| crystal | space group | system | method | remark | result |
|---|---|---|---|---|---|
| Fe3Ni | P2/m | - | r²SCAN | - | density of states within about 0.4 eV of the Fermi level 0.654 states/eV per atom; spin polarisation near the Fermi level -59.21 %; largest spin moment on one atom 2.861 μB |
| magnesium tin zinc oxide MgSnZn2O4 | Cm | (010) facet, 5.0 Å thin film | r²SCAN | - | mean distance to the nearest neighbour 1.931 Å; distance between the film's outermost nuclei 4.057 Å; shortest distance between two atoms 1.868 Å |
| Ca2BN2F | Pnma | (001) surface, 14.9 Å film | r2SCAN+D4 | - | ionization energy 4.7 eV |
| intermetallic WCrMn4 | F-43m | Cu_Cr, 1 in every 4 substituted | MACE-MPA-0 (machine-learned potential) | - | substitution energy 0.8 eV |
| yttrium ruthenium rhodium carbide YRuRh2C | P4/mmm | neutral v_Y, 30-atom cell, μi = μi(pure element) | r²SCAN | - | formation energy 5.3 eV |
| sodium tantalum bromide NaTaBr6 | C2/m | 2D sheet, 2 ML | HISS+SOC | doubtful | electron effective mass 1.62 electron masses |
| Hf3Nb4C2N5 | P1 | O substituting for N (site 3 of 5), 1 in 10 | LDA | doubtful: it includes the strain energy of another functional's geometry | substitution energy -1.3 eV |
| Nb3V2C2N3 | P3m1 | neutral Va_V (next to 3 C and 3 N), 40-atom cell, μi = μi(pure element) | SCAN+rVV10 | doubtful: it includes the strain energy of another functional's geometry | formation energy 4.3 eV |
| AuBO2 | C2/c | - | r2SCAN+D3(BJ) | - | volume 13 Å³ per atom |
| calcium silver zinc phosphide Ca2AgZn2P3 | P63/mmc | - | LDA | - | computed gap between filled and empty levels 0.000 eV |
| UPS | P4/nmm | (100) surface, 11.1 Å film | GGA-PBEsol | - | mean distance to the nearest neighbour 2.619 Å; distance between the film's outermost nuclei 9.545 Å; shortest distance between two atoms 2.501 Å |
| K2SiAs2 | Ibam | - | r²SCAN | - | shear modulus (Hill average) 12.13 GPa; Young's modulus (Hill average) 31.09 GPa; Poisson's ratio (Hill average) 0.281; longitudinal speed of sound in a polycrystal 3.728 km/s; transverse speed of sound in a polycrystal 2.057 km/s; elastic Debye temperature 220.4 K |
| HfTiSSe3 | Pm | 2D sheet, 3 ML | r2SCAN+D3(BJ) | doubtful | electron affinity 5.5 eV |
| Zr4AuC2As | P-6m2 | - | r²SCAN | - | lattice constant a 3.424 Å; lattice constant c 13.20 Å |
| Na2SVO4F3 | P-1 | neutral Va_O (site 1 of 4), supercell size: 44 atoms | r²SCAN | - | computed widest gap near the Fermi level 0.982 eV; computed gap between filled and empty levels 0.784 eV |
| InAl4As3Sb2(100) slab | C2 | 9.4 Å thin film | HSE06 | - | electron affinity 4.1 eV |
| intermetallic Pt7Cu4 | P-1 | - | PET-OMAD-S (machine-learned potential) | - | lowest optical phonon at the zone centre (negative if imaginary) 62.49 cm⁻¹ |
| lanthanum palladium gold antimonide La2Pd3AuSb4 | C222 | Pb_Sb (site 2 of 3), 1 in every 12 substituted | GGA-PBEsol | - | density of states within about 0.4 eV of the Fermi level 0.386 states/eV per atom |
| intermetallic ScZrIrAg(110) slab | F-43m | 7.0 Å thin film | r2SCAN+SOC | - | surface energy 1.4 J/m² |
| tetragonal BaMoO4 | - | Cd_Mo, 1 in every 4 substituted | SCAN | doubtful: it includes the strain energy of another functional's geometry | substitution energy 12.0 eV |
| Cs2MnCl4 | C2/m | Au substituting for Mn, 1 in 4 | PBEsol+DMFT | - | largest lasting moment of a d shell in the paramagnet 4.862 μB; largest instantaneous moment of a d shell 4.875 μB |
| Pt3S2Se2Te2 | P3m1 | As_S (site 2 of 2), 1 in every 8 substituted | rVV10 | - | density of states within about 0.4 eV of the Fermi level 0.329 states/eV per atom |
| lanthanum chromium oxide La2CrO6 | C2/c | (001) facet, 12.0 Å thin film | r²SCAN | - | surface energy 0.7 J/m² |
| Fe2RuNi2Cu | C2 | - | HSE06 | doubtful: it includes the strain energy of another functional's geometry | energy of mixing from Ru3Ni2Cu and Fe3Ni2Cu in the C2 structure 27.03 meV/atom |
| Mo4CdGeC2 | Amm2 | - | GGA-PBEsol | - | volume 14 Å³ per atom |
| Rb2AcLaS4 | P2/m | I substituting for S (next to 2 Ac, 1 La and 3 Rb), 1 in 16 | r2SCAN+D4 | - | substitution energy 1.9 eV |
| NbW3S7Se | Cm | neutral v_S (site 6 of 7), 24-atom cell, μi = μi(pure element) | r2SCAN+D3(BJ) | - | formation energy 3.2 eV |
| gold cobalt oxide AuCoO2 | R-3m | (11-20) facet, 10.0 Å thin film | HSE06 | - | computed band gap 0.7 eV |
| VCl3 | C2/m | sheet, 1 layer | HSE06+D3(BJ) | - | ionization energy 7.9 eV |
| Cu3AsS4 | P-43m | Zn substituting for As, 1 in 8 | optB88-vdW | - | density of states within about 0.4 eV of the Fermi level 0.414 states/eV per atom |
| intermetallic SrMgAg | Pnma | - | LDA | - | density of states within about 0.4 eV of the Fermi level 0.577 states/eV per atom |
| Y2HfP3 | C2/m | - | GGA-PBEsol | - | volume 20 Å³ per atom |